MACE-MPA-0+D3(BJ) (machine-learned potential) predicts that Lu2ScBiO6 [R3] has a lowest zone-centre optic mode frequency (negative when imaginary) of 98.76 cm^-1. DFT-PBEsol gives monoclinic La4YSi2O12 [Cm, #8] a compression modulus of 150 GPa. DFT (LDA) gives In3AlAs4 [I-42m] a mean atomic volume of 26.1 A^3/atom. HSE06+D3 predicts that hexagonal LaFBr2 [P63/mmc, #194] has a mean atomic volume of 27.4 A^3/atom.